Calculations on Ti substituting for Hf in Hf3N (R-3c) (1 in 24) with r2SCAN+SOC (remark: doubtful: it includes the strain energy of another functional's geometry) yield a substitution energy of 0.1 eV.